Calculated properties

Formula, Case, Method, Remark, "Core-level Zn 2p3/2 binding energy (from the vacuum level of the adsorbate-free surface, calibrated to one measured line) [eV]"
hydroxyl-covered wurtzite-type ZnO(0001) bearing 5.6 bridge-bonded OH groups per square nanometer, "surface Zn atom (bonded to 4 O; 1.2 Å below the adsorbate-free surface's top heavy atom; one of 4 alike) beside reacted SiH2Cl2 (split into ClH2Si (on O) and Cl (on Zn)), adsorption density 0.92 nm⁻²", HSE06 ΔSCF on r²SCAN+rVV10 geometries, "its lab check passed, but had no case like this; the slab has an unscreened polarization field; the slab's own field lowers the top's lines by roughly 0.2 eV against the substrate's; its calibration, in a metal, may not carry over; other products may be lower", 1024.43